DFT results

the gas-phase dissociation ZrCl3(OMe) → ZrCl2(OMe) + Cl
functional: PBE0-D3(BJ)//ωB97X-D3(BJ)
remark: not checked against measurements
dissociation energy at 0 K: 4.96 eV

Cl atom loss from gaseous CHClBrI to form CHBrI
functional: PBE0-D3(BJ)//ωB97X-D3(BJ)
remark: not checked against measurements
dissociation energy at 0 K: 3.09 eV

F atom loss from gaseous WFCl$_{4}$ to form WCl$_{4}$
functional: r²SCAN-D4//ωB97X-D3(BJ)
remark: not checked against measurements
dissociation energy at 0 K: 4.50 eV

O atom loss from gaseous HfOCl to form HfCl
functional: B2GP-PLYP-D3(BJ)//ωB97X-D3(BJ)
remark: not checked against measurements; spin-contaminated
dissociation energy at 0 K: 7.66 eV